[rev-vdW-DF2] Ge₂Al₂Te₅ (space group P-3m1) (remark: doubtful): density of states within about 0.2 eV of the Fermi energy = 0.130 states/eV per atom
[rVV10] NbWSe₄ (space group P-6m2): mean atomic volume = 22.1 Å³ per atom
[PBE] TiTa₂NbN₄ (space group R3m): heat of formation = -1.10 eV atom⁻¹
[LDA] chalcopyrite MgSiAs₂: Debye temperature from elastic constants = 325.0 K
[PBEsol] Al₃InN₄ (space group P6₃mc), +3% biaxial strain in the (0001) plane: strain perpendicular to the (0001) plane = -1.863 %
[r2SCAN] cubic CaHfO₃, at 1.5 GPa: average electron effective mass = 0.51 m_0
[PBE] SnGeSe₂, 2D form, +2.4% biaxial strain in its plane (remark: doubtful): electron affinity = 3.71 eV
[optB86b-vdW] MnCoP (space group Pnma): theoretical VBM–CBM gap = 0.00 eV
[AM05] SnSi₇ (space group Cm) (remark: doubtful: it includes the strain energy of another functional's geometry): heat of formation = 0.08 eV atom⁻¹
[RPBE] IrPt2Ni2Si4 (space group P3m1): mean atomic volume = 15.4 Å³ per atom
[LDA] Sn₄SSe₂Te (space group Pm) (remark: doubtful: it includes the strain energy of another functional's geometry): heat of formation = -0.38 eV atom⁻¹
[CHGNet 0.3.0 (machine-learned potential)] CaZnAsF (space group P-6m2), at 6 GPa: mean atomic volume = 22.7 Å³ per atom
[HSE06@PBE] Zn₄S₃Se (space group P3m1): theoretical VBM–CBM gap = 2.77 eV
[PET-OMat-S (machine-learned potential)] HfSiC₂ (space group R3m): lowest optical-branch frequency at the BZ center (negative for an imaginary mode) = 127.8 cm⁻¹
[PBEsol] HgBeS₂ (space group P3m1): theoretical VBM–CBM gap = 0.76 eV
[MACE-MPA-0 (machine-learned potential)] Ru₂CoNi₂Si₁₀ (space group R3m) (remark: without LO-TO splitting): highest-frequency Γ mode without LO–TO splitting = 354 cm⁻¹